Simulation summary

SCAN+rVV10 run on ZrVSi2O7 (C2, No. 5), neutral interstitial H, 33-atom supercell (remark: doubtful) finished: calculated largest gap near EF = 1.507 eV
r2SCAN+rVV10 run on TaWSSe3 (P-6m2, No. 187), Bi replacing Ta, sublattice concentration 1/6 finished: lattice parameter along the a axis = 3.393 angstrom, cell parameter along the c axis = 25.73 angstrom, average bond length at the dopant site (6 nearest neighbors) = 2.794 angstrom, relative change in volume per atom = 2.967 %